[r2SCAN+rVV10] a free-standing (110) film of 8 cation layers cut from polar orthorhombic (Pca21) Hf0.5Zr0.5O2, polar axis c, Hf and Zr in alternate planes, with 1 × (O replaced by NH) on each face per 37 Å² cell (remark: not checked against measurements): surface stress along the cell's 5.06 Å edge (positive if tensile) = -3.02 N/m, surface stress perpendicular to the cell's 5.06 Å edge (positive if tensile) = 0.50 N/m, magnitude of the shear surface stress along the cell's 5.06 Å edge = 0.02 N/m